| Compound | Space group | Method | Enthalpy of formation [eV atom⁻¹] |
|---|---|---|---|
| Pt5Zn4In | P4/mmm, No. 123 | r²SCAN | -0.58 |
| ScNiIrZn | Pmmm, No. 47 | r²SCAN | -0.59 |
| KRa2Ni2F9 | R3m, No. 160 | r²SCAN+U | -3.21 |
| HoRh3B | Pm-3m | r²SCAN | -0.88 |
| Mn15O28 | P-1, No. 2 | r²SCAN+U | -1.81 |
| MgZr5Rh6 | Immm, No. 71 | r²SCAN | -0.81 |
| C9H14GdN3O10 | P-1, No. 2 | r²SCAN+rVV10 | -0.91 |
| Ca3Ce2ThN6 | C2/m | r²SCAN | -1.55 |
| BaRuZnGa2 | P4/mmm, No. 123 | r²SCAN | -0.47 |
| KNaMg2Cl6 | C2/c | r²SCAN+rVV10 | -2.15 |
| Tl2Ra2Cu2HgO8 | I4mm, No. 107 | r²SCAN+U | -1.32 |
| CeU2S5 | Pna2_1, No. 33 | r²SCAN | -2.08 |
| CuTaO3F | P-1, No. 2 | r²SCAN+U | -2.48 |
| Ba6La2Al4O15 | P2/c, No. 13 | r²SCAN | -3.27 |
| C15H20O3 | Cc, No. 9 | r²SCAN+rVV10 | -0.19 |
| Li6CoBr6Cl2 | R-3m, No. 166 | r²SCAN+U | -1.60 |
| Co2NiGa4 | I4/mmm, No. 139 | r²SCAN | -0.22 |
| W3CoB3 | Cmcm | r²SCAN | -0.42 |
| La2RuCuZn | P2_1/m, No. 11 | r²SCAN | -0.24 |
| Ba2AuI | R3m, No. 160 | r²SCAN+rVV10 | -1.20 |
| Ba2IrOs3O12 | C2, No. 5 | r²SCAN | -1.59 |
| UNi2Ru | P4/mmm | r²SCAN | -0.33 |
| Ba3SeS2 | C2/c, No. 15 | r²SCAN+rVV10 | -2.42 |
| Zr4IrPd3 | Pm | r²SCAN | -0.78 |
| Mn3O4F2 | P1, No. 1 | r²SCAN+U | -2.17 |
| Cs3I2Cl | P-3m1 | r²SCAN+rVV10 | -1.93 |
| MgCoRhSi | F-43m | r²SCAN | -0.49 |
| SrCo2Si2 | Cmcm, No. 63 | r²SCAN | -0.38 |
| LuCuGa2 | Cmcm, No. 63 | r²SCAN | -0.52 |
| LaPd2Sn | Pnma, No. 62 | r²SCAN | -0.90 |
| YTi2Sn | Cmcm, No. 63 | r²SCAN | -0.48 |
| CdTcO4 | C2/c, No. 15 | r²SCAN | -1.47 |